Calculated properties

At the transition-state theory on r2SCAN+rVV10 with PBEsol's prefactor level, a single Co adatom at a triangular-microfacet step edge (B step) on the (0001) face of Ti (remark: this method missed its lab check on barriers; the prefactor is assumed, and may be tenfold off) shows an exchange rate per path for step descent at 25 °C of 1.4e+09 s⁻¹, an exchange rate per path for step descent at 100 °C of 6.6e+09 s⁻¹, an exchange rate per path for step descent at 250 °C of 3.8e+10 s⁻¹ and an exchange rate per path for step descent at 400 °C of 1e+11 s⁻¹.

According to transition-state theory on RPBE, a Zr monomer at a close-packed step on Ni(100) (remark: the same calculation in r2SCAN+rVV10 missed its lab check on barriers; the adatom is metastable, as it's lower once it enters or rearranges the surface; the prefactor is assumed, and may be tenfold off) has an exchange rate per path for step descent at 25 °C of 27000 s⁻¹, an exchange rate per path for step descent at 100 °C of 1e+06 s⁻¹, an exchange rate per path for step descent at 250 °C of 6.6e+07 s⁻¹ and an exchange rate per path for step descent at 400 °C of 6.7e+08 s⁻¹.